DFT results

monoclinic MoZn3N4 (P2_1, no. 4); WC; formation enthalpy -0.30 eV/atom
ZnB4Sn (Pmmm); DFT-PBEsol; formation enthalpy 0.48 eV/atom
monoclinic Ni6PtCo3Fe2 (Pm, no. 6); DFT-r2SCAN (remark: doubtful: it includes the strain energy of another functional's geometry); formation enthalpy -0.07 eV/atom
hexagonal Ag2Ba2PSb (P-6m2, no. 187); MS2 (remark: doubtful: it includes the strain energy of another functional's geometry); formation enthalpy -0.74 eV/atom
tetragonal TiHfSi2O8 (I-4m2, no. 119); DFT-PBE; formation enthalpy -2.98 eV/atom
monoclinic GeSn5N8 (Pm, no. 6); SCAN (remark: doubtful: it includes the strain energy of another functional's geometry); formation enthalpy 0.19 eV/atom
Sn2Ge3SiN8 (C2/m); DFT-PBEsol; formation enthalpy -0.13 eV/atom
rhombohedral AlLiTe2 (R3m, no. 160); DFT-PBEsol; formation enthalpy -0.55 eV/atom
HgTe (F-43m); DFT (LDA); formation enthalpy -0.10 eV/atom; vs observed: formation enthalpy -32.2 kJ/mol, or -0.167 eV/atom (cubic, 298 K)
tetragonal GeBiAsTe4 (I-4m2, no. 119); DFT-PBEsol; formation enthalpy 0.03 eV/atom
orthorhombic Ag2CaBaSi2 (Pmm2, no. 25); DFT-PBEsol; formation enthalpy -0.30 eV/atom
InGaTe2, sheet; PBE+D3(BJ) (remark: doubtful: it includes the strain energy of another functional's geometry); formation enthalpy -0.19 eV/atom
trigonal Mo3Nb3C2N4 (P-3m1, no. 164); DFT-PBE (remark: doubtful: it includes the strain energy of another functional's geometry); formation enthalpy -0.42 eV/atom
PbHgS2 (R-3m); SevenNet-l3i5 (machine-learned potential); formation enthalpy -0.25 eV/atom
tetragonal MnNbN (I4_1md, no. 109); DFT-PBEsol; formation enthalpy -0.58 eV/atom
monoclinic AlScN2 (C2/m, no. 12); DFT-PBE; formation enthalpy -1.47 eV/atom
trigonal Pb3Si (P3m1, no. 156); DFT-PBE; formation enthalpy 0.42 eV/atom
trigonal Mo2WTaN4 (P3m1, no. 156); DFT-PBEsol; formation enthalpy -0.72 eV/atom
orthorhombic Fe4CrCsO7 (Cmc2_1, no. 36); PBE+U; formation enthalpy -1.70 eV/atom
monoclinic Sn4SSe2Te (Pm, no. 6); SevenNet-0 (machine-learned potential) (remark: doubtful: it includes the strain energy of another functional's geometry); formation enthalpy -0.38 eV/atom
orthorhombic CdCa3F8 (Cmmm, no. 65); PET-MAD-S 1.6 (machine-learned potential); formation enthalpy -3.83 eV/atom
rhombohedral Ga5N4As (R3m, no. 160); DFT-PBE; formation enthalpy -0.32 eV/atom
rhombohedral Al3ScO6 (R3, no. 146); DFT-PBEsol; formation enthalpy -3.16 eV/atom
B-Ta2O5; DFT-r2SCAN; formation enthalpy -3.11 eV/atom; vs observed: Ta2O5 (β): formation enthalpy -489 kcal/mol (powder, 298.15 K, combustion bomb calorimetry)